Simulation summary

Task: estimate the HSE06 result for HgGa2SeTe3 in P1.
Answer: volume 31.2 Å³ per atom